Calculated properties

Q: What does HSE06 on r2SCAN geometries give for an In atom (bonded to 5 O; to 6 O without the defect; 2.49 Å from the defect) at an O vacancy holding two H (charge 0; as two H on metals; the missing O was bonded to 1 In, 1 Ga and 1 Zn; nearest metals Ga at 1.9 Å, Zn at 2.3 Å, In at 2.5 Å, Ga at 2.8 Å and Ga at 3.1 Å) in am-InGaZnO4 (remark: such values missed their lab check, which had only other elements; a learned potential made the glass; includes a lasting rearrangement of the glass)?
A: The ¹¹⁵In quadrupole coupling C_Q (eQV_zz/h) is 268 MHz.